Compound & Space group & Functional & Result \\
\hline
ReMoKO$_6$ & P4mm, tetragonal & r2SCAN & density ρ 6.14 g/cm³; atomization energy per atom 5.46 eV/atom; density of states at the Fermi level 0.241 per eV per atom \\
CaLiSb & Pnma, orthorhombic & diffusion Monte Carlo on cohesion (with LDA's fixed nodes, against r2SCAN) & diffusion Monte Carlo correction to the cohesive energy -0.07 eV/atom \\
Sc4Ni7Si6 & Im-3m & r2SCAN & V/N 13.6 Å³ per atom \\
ThPbF$_6$ & P$\bar{6}$m2, hexagonal & r2SCAN+rVV10 & density ρ 8.21 g/cm³; decomposition energy ΔE$_d$ (compound minus competing phases) 22 meV atom⁻¹; atomization energy per atom 5.59 eV/atom \\
BiBaF$_6$ & Cmme, orthorhombic & PBEsol & formation energy -2.77 eV/atom \\
PtIrLa$_2$As$_2$ & P$\bar{3}$m1, trigonal & r2SCAN & formation energy -1.30 eV/atom \\
Na$_2$Rb$_4$Cs$_3$As$_3$ & P$\bar{3}$m1, trigonal & r2SCAN+rVV10 & density ρ 4.03 g/cm³; decomposition energy ΔE$_d$ (compound minus competing phases) 40 meV atom⁻¹; atomization energy per atom 1.86 eV/atom \\
CdMgK$_2$Br$_6$ & P2$_1$/m, monoclinic & DD-RSH-CAM with spin-orbit coupling & calculated energy gap 5.91 eV \\
Mg3Br4Cl2 & C2/m & G0W0 from r2SCAN & calculated difference between the direct and fundamental G0W0 band gaps without excitonic effects 0.00 eV \\
PbNaF$_3$ & R3c, rhombohedral & HSE06 & calculated lowest direct bandgap 5.76 eV \\
stishovite-type beryllium fluoride & - & r2SCAN & net magnetic moment μ 0.00 μB/atom \\
Zn$_2$V$_3$LiB$_4$ & Pmmm, orthorhombic & r2SCAN & net magnetic moment μ 0.00 μB/atom \\